First-principles data

crystal	space group	method	calculated Eg [eV]
ZrBrCl	P4/nmm	optB86b-vdW	0.00